Simulation summary

unsupported (001) slab of rutile TiO2 (space group P42/mnm) containing 10 cation layers, 2×2 supercell, on each face 2 × (3 O → 2 N) per 84 Å² by one-shot HSE06 on r2SCAN+rVV10 orbitals and geometries (remark: not checked against measurements; one-shot gaps come out too wide in this compound; the k-mesh can miss a band edge) -> EEA from the bulk CB edge on the high-vacuum-level side of the film 3.18 eV, χ (bulk CBM, lower-E_vac side) 2.76 eV
freestanding (-101)-oriented monoclinic HfO2 (P21/c) thin film with a thickness of 8 cation layers, with 5 adsorbed H2O per face in a 35 Å² surface unit cell by r2SCAN+rVV10 (remark: not checked against measurements; some molecules are loosely bound and turn easily; sensitive to the arrangement of H; the k-mesh can miss a band edge) -> χ (bulk CBM, two-surface average) 1.40 eV
free-standing fluorite-type CeO2 (Fm-3m) nanosheet with (110) faces and 8 cation layers, with 2 adsorbed HCl per face in a 42 Å² surface unit cell by one-shot HSE06 on r2SCAN+rVV10 orbitals and geometries (remark: not checked against measurements; sensitive to the arrangement of H; one-shot gaps come out too wide in this compound; the k-mesh can miss a band edge) -> electron affinity of the surface with the higher vacuum level 3.88 eV, electron affinity of the surface with the lower vacuum level 3.68 eV, calculated Eg (counting any surface states) 4.2 eV